Computed values

Task: estimate the rev-vdW-DF2 result for H2O on Ir(211) in the presence of preadsorbed Cp (1.6 × 10¹⁴ cm⁻²) (lateral cell area: 1.82 nm²) (remark: this method missed its lab check on clean surfaces; the clean surface's cell may differ in width).
Answer: change in adsorption energy from the clean surface (positive if weaker) 0.08 eV